Computed values

an O vacancy near the interface of amorphous Al2O3 on β-Ga2O3(-201) (3.1 Å into the amorphous Al2O3 from interface 1, total charge 0, reaction: the O vacancy + H2 → 2 H on its cations) was studied in r2SCAN (remark: one path at one site in one model; more than one step, with one saddle converged; only H's modes are counted, with one too many at the saddle; not checked against measurements), where its zero-point correction to the forward barrier (with hydrogen) equals -0.136 eV, its zero-point correction to the forward barrier (with deuterium) equals -0.096 eV, its zero-point correction to the reverse barrier (with hydrogen) equals -0.152 eV, its zero-point correction to the reverse barrier (with deuterium) equals -0.108 eV, its zero-point correction to the reaction energy (with hydrogen) equals 0.016 eV and its zero-point correction to the reaction energy (with deuterium) equals 0.011 eV. Within HSE06-D3(BJ)//r2SCAN+rVV10, the etch step COF2(g) → COF (on 1 Mg and 1 O) + F (on 2 Mg) (COF2 breaking its C-F bond) on (100) face of MgO with no preadsorbed species (1.41 nm² supercell) is found to have a theoretical gap of the thin slab with its surface states (before the step) of 4.86 eV, a highest occupied level of the slab (before the step, relative to vacuum) of -6.12 eV and a lowest unoccupied level of the slab (before the step, relative to vacuum) of -1.26 eV. La7Rh3 (P63mc, No. 186) (crystal structure from r2SCAN) was studied in HSE06 + Boltzmann transport with a constant mean free path (remark: not checked against measurements), where its transverse orbital magnetoresistance Δρ/ρ (averaged over three axes, with field times mean free path at 100 T nm) equals 6.6 %, its transverse orbital magnetoresistance Δρ/ρ (averaged over three axes, with field times mean free path at 1000 T nm) equals 130 %, its longitudinal orbital magnetoresistance Δρ/ρ (averaged over three axes, with field times mean free path at 100 T nm) equals 2.4 % and its longitudinal orbital magnetoresistance Δρ/ρ (averaged over three axes, with field times mean free path at 1000 T nm) equals 32 %. A Pd atom (bonded to 8 C) of gaseous (allyl)(cyclopentadienyl)palladium (PdCp(allyl)) (molecule in isolation) was studied in r2SCAN ΔSCF on r2SCAN+rVV10 geometries (remark: its lab check passed, but lacked some of these elements; its calibration, in a metal, may not carry over; less sure for a transition metal in a compound), where its core-level Pd 3d5/2 binding energy (from the vacuum level, calibrated to one measured line) equals 343.26 eV. the gas-phase reaction PI3 + NH3 → PI2(NH2) + HI was studied in transition-state theory on PBE0-D3(BJ) (remark: not checked against measurements; the barrier from the reactants' complex may be much higher), where its log10 of the rate per molecule in s⁻¹ under 100 Pa of the co-reactant (200 °C) equals -0.1, its log10 of the rate per molecule in s⁻¹ under 100 Pa of the co-reactant (300 °C) equals 0.4 and its log10 of the rate per molecule in s⁻¹ under 100 Pa of the co-reactant (400 °C) equals 0.8. Within PBEsol ΔSCF on r2SCAN+rVV10 geometries, a surface Ru atom (bonded to O and 9 Ru, and to N of the adsorbate; 1.1 Å below the adsorbate-free surface's top heavy atom; one of 2 alike) beside intact adsorbed benzotriazole on Ru(0001) surface with a 1/4 ML p(2×2) oxygen adlayer in hcp hollow sites (at a coverage of 0.99/nm²) (remark: its lab check passed, but had no case like this) is found to have a core-level Ru 3d5/2 binding energy (from the Fermi level, calibrated to one measured line) of 280.07 eV and a core-level Ru 3d5/2 binding-energy shift (relative to the substrate's own line) of 0.08 eV. Within optB88-vdW//rev-vdW-DF2, the reaction SiCl2F2* → SiClF2* + Cl* on Si-terminated IrSi(011) (axes b < a < c) (remark: the same calculation in rev-vdW-DF2 missed its lab check) is found to have an activation barrier from the adsorbed reactant of 0.78 eV and an energy of the transition state relative to the gas-phase reactant of 0.30 eV. Within DD-PBE0, N occupying the oxygen site in amorphous 1:3:2 In-Ga-Zn oxide (O site originally coordinated by Ga (1.84 Å), Zn (1.89 Å) and In (2.16 Å)) (remark: a learned potential made the glass; not checked against measurements, and a related check on crystals missed; one site in one model; may include the glass's own relaxation) is found to have a transition level below conduction band (+1/-1) of 1.59 eV and a transition level above valence band (+1/-1) of 2.33 eV. Within transition-state theory on r2SCAN on r2SCAN+rVV10 geometries, one CO molecule in amorphous phase of SiO2 (remark: not checked against measurements; a learned potential made the glass; uncertain by an order of magnitude or more; a real film may be far more permeable) is found to have a log10 of the permeability in mol/(m s Pa) (dilute gas, 25 °C, median over 5 cells) of -33.0, a log10 of the permeability in mol/(m s Pa) (dilute gas, 200 °C, median over 5 cells) of -26.6, a log10 of the permeability in mol/(m s Pa) (dilute gas, 400 °C, median over 5 cells) of -23.2 and a log10 of the permeability in mol/(m s Pa) (dilute gas, 900 °C, median over 5 cells) of -19.7. Within HSE06, a P–N defect pair (P_C–N_C) in 4H-SiC (P63mc, No. 186) (4H polytype, charge +1, spin 1/2, on the hexagonal site of C and the hexagonal site of C, about C1 symmetry, nucleus: C with 4 Si at 1.85 to 1.89 Å, 1.85 Å from the atom with the most spin) (remark: sensitive to the k-mesh) is found to have a principal ¹³C hyperfine value (smallest in size) of 53.7 MHz, a principal ¹³C hyperfine value (middle in size) of 54.4 MHz, a principal ¹³C hyperfine value (largest in size) of 60.5 MHz and a core-polarization part of the isotropic ¹³C hyperfine coupling of -0.25 MHz. thermal ALD of Cu on Cu(111) from Cu(dmap)2, then (CH3)2NNH2 (doses: 10 Pa for 2 s then 100 Pa for 10 s, with 5 s purges, dmap: 1-dimethylamino-2-propoxide) was studied in a mean-field microkinetic model on optB88-vdW//rev-vdW-DF2 (worse than guessing on published processes) (remark: this model missed its lab check; the precursor already loosens a ligand as it lands; the model has no sink for the precursor's carbon, so any that stays limits growth; unlimited, CVD-like growth from an endless supply of gas), where its net Cu growth per cycle (100 °C) equals 88 atoms/nm², its net Cu growth per cycle (200 °C) equals 8300 atoms/nm², its net Cu growth per cycle (300 °C) equals 120000 atoms/nm² and its net Cu growth per cycle (400 °C) equals 120000 atoms/nm². Within HSE06, a Si atom (bonded to 4 O at 1.60 to 1.65 Å; 2.5 Å into the amorphous SiO2 from the Si0.5Ge0.5/SiO2 interface at the channel's lower face) in a stack of HfO2/SiO2 dielectric stack on the (001) surface of Si0.5Ge0.5 constrained in plane to the Si lattice constant (remark: one small model of the interface; the alloy is an ordered stand-in) is found to have an intrinsic-atomic-orbital (IAO) charge of Si (ground state) of 1.80 e.